Calculated properties

At the r²SCAN level, Th₂ReOs₃ (Amm2, No. 38) shows an energy of formation of -0.23 eV per atom.

At the r2SCAN+rVV10 level, AgIn₃As₂Te₂ (P4̄m2, No. 115) shows an energy of formation of -0.33 eV per atom.

At the r²SCAN level, Re₃Rh (P6₃/mmc, No. 194) shows an energy of formation of -0.17 eV per atom.

According to r²SCAN, Tl₂CuBeF₆ (P1̄, No. 2) has an energy of formation of -2.37 eV per atom.

According to rev-vdW-DF2, NaBiS2 (C2/c) has an energy of formation of -0.79 eV per atom.

At the GGA-PBE level, NaBa₂IO₆ (P2₁, No. 4) shows an energy of formation of -1.67 eV per atom.

At the r²SCAN level, K₂HfO₃ (Cmcm, No. 63) shows an energy of formation of -2.72 eV per atom.

At the r²SCAN level, NaCdOF (P4/mmm, No. 123) shows an energy of formation of -2.09 eV per atom.

According to r2SCAN+rVV10, KSbO₃ (potassium metaantimonate) (Fd3̄m, No. 227) has an energy of formation of -1.83 eV per atom.

At the HSE06 level, CsTaF₆ (caesium hexafluorotantalate) (Fm3̄m, No. 225) shows an energy of formation of -3.42 eV per atom.

According to r²SCAN, ZnInSnN₃ (Cc, No. 9) has an energy of formation of -0.08 eV per atom.

At the r²SCAN level, Cs₄Pu₃O₁₂ (C2/m, No. 12) shows an energy of formation of -2.39 eV per atom.

According to r²SCAN, U₂MoB₆ (Pbam, No. 55) has an energy of formation of -0.60 eV per atom.

According to r²SCAN, Mn₂SiO₄ (dimanganese silicate) (P4̄2m, No. 111) has an energy of formation of -2.35 eV per atom. Experiment gives Mn2SiO4 (Pnma) a formation enthalpy of -1730.5 kJ/mol (298 K).

At the r²SCAN level, LiGdO₂ (C2/m, No. 12) shows an energy of formation of -3.06 eV per atom.

At the r2SCAN+rVV10 level, Rb₂Ni₃Se₄ (Fddd, No. 70) shows an energy of formation of -0.75 eV per atom.

At the GGA-PBE level, Na₂MnVO₄ (Pc, No. 7) shows an energy of formation of -1.89 eV per atom.

According to r²SCAN, CaMnTeO6 (P312) has an energy of formation of -2.04 eV per atom.

At the r²SCAN level, LiGaS₂ (lithium gallium disulfide) (I4̄2d, No. 122) shows an energy of formation of -1.19 eV per atom.

According to r²SCAN, MoH (P63/mmc) has an energy of formation of 0.01 eV per atom.

According to r2SCAN+D4, CdF₂ (cadmium difluoride) (I4₁/amd, No. 141) has an energy of formation of -2.42 eV per atom. As measured, CdF2 (C1 (fluorite), Fm-3m) has a formation enthalpy of -700.4 kJ/mol (298.15 K).

At the r2SCAN+rVV10 level, BaSrMnO₃(OH) (P2₁, No. 4) shows an energy of formation of -2.49 eV per atom.

At the HSE06 level, LuY₂O₄I (Amm2, No. 38) shows an energy of formation of -3.37 eV per atom.

According to r²SCAN, LaAuSn (F4̄3m, No. 216) has an energy of formation of -0.95 eV per atom.